Calculated properties

Crystal	System	Theory	Remark	Result
amorphous HfO2 with 6.7 OH/nm²	reaction O-H* + HfCl4 → O-HfCl3* + HCl at a full inhibitor layer of (dimethylamino)trimethylsilane (bound by SiMe3(NMe2) + H* → SiC3H9* + C2H7N; 2.5 per nm²), simulation cell cross-section 1.19 nm²	r2SCAN+rVV10	one patch of a glass that a learned potential made	Bader charge of the reacting H atom at the transition state 0.43 e; Bader charge of the reacting Hf atom at the transition state 2.57 e; Bader charge of the reacting Cl atom at the transition state -0.46 e
amorphous Si3N4, surface groups: 4.3 NH2/nm² + 4.3 NH/nm²	reaction N-H* + MoOF4 → N-MoOF3* + HF at a full inhibitor layer of acetic acid (bound by AcOH + NH2* → C2H3O2* + NH3; 4.3 per nm²), less one molecule per cell,, simulation cell cross-section 1.16 nm²	r2SCAN+rVV10	one patch of a glass that a learned potential made; the slab has a lower form	Bader charge of the reacting H atom at the transition state 0.62 e; Bader charge of the reacting Mo atom at the transition state 2.93 e; Bader charge of the reacting F atom at the transition state -0.75 e
hydroxylated monoclinic ZrO2(-111), with 4.5 bridging OH per nm²	reaction [C4H10O3P]H* + MoO2Cl2 → [C4H10O3P]MoOCl2(OH)* at a full inhibitor layer of butylphosphonic acid (bound by BuPO3H2 + OH* → PC4H10O3* + H2O; 4.5 per nm²), less one molecule per cell,, 1.33 nm² cell	r2SCAN+rVV10	an unconfirmed saddle; the reference layer relaxed to a lower form	Bader charge of the reacting H atom at the transition state 0.65 e; Bader charge of the reacting Mo atom at the transition state 2.52 e
Cu2O(100) with 5.6 bridging OH per nm² (a model of copper's native oxide)	reaction O-H* + butanal → O-(butanal·H)*, 1.43 nm² cell	r2SCAN+rVV10	-	Bader charge of the reacting H atom at the transition state 0.60 e; Bader charge of the reacting C atom at the transition state 0.94 e
clean (110) surface of molybdenum	reaction MoCp2H2 → MoH(C5H5)2* + H* (MoCp2H2 = bis(cyclopentadienyl)dihydridomolybdenum) at a full inhibitor layer of acetic acid (bound by AcOH → C2H3O* + O* + ½ H2; 3.9 per nm²), less one molecule per cell,, simulation cell cross-section 1.54 nm²	r2SCAN+rVV10	an unconfirmed saddle; the inhibitors move aside, over an unknown barrier	Bader charge of the reacting H atom at the transition state -0.36 e
clean (0001) surface of ruthenium	reaction C7H5O* + H2O → benzaldehyde + OH* at a full inhibitor layer of benzaldehyde (bound by benzaldehyde → C7H5O* + ½ H2; 2.5 per nm²), simulation cell cross-section 1.57 nm²	r2SCAN+rVV10	-	Bader charge of the reacting H atom at the transition state 0.40 e
α-cristobalite SiO2(101) with 4.9 single Si-OH groups per nm²	reaction O-H* + InMe3 → O-InMe2* + CH4 (first ligand exchange), periodic surface cell, 1.63 nm²	r2SCAN+rVV10	-	Bader charge of the reacting H atom at the transition state 0.54 e; Bader charge of the reacting In atom at the transition state 1.40 e; Bader charge of the reacting C atom at the transition state -0.47 e
amorphous TiO2 with 4.1 OH/nm²	reaction O-H* + Hf(NMe2)4 → O-Hf(NMe2)3* + HNMe2 (Hf(NMe2)4 = tetrakis(dimethylamido)hafnium) at a full inhibitor layer of acetylacetone (enol) (bound by Hacac + OH* → C5H7O2* + H2O; 2.0 per nm²), simulation cell cross-section 1.46 nm²	r2SCAN+rVV10	one patch of a glass that a learned potential made	Bader charge of the reacting H atom at the transition state 0.57 e; Bader charge of the reacting Hf atom at the transition state 2.55 e; Bader charge of the reacting N atom at the transition state -1.23 e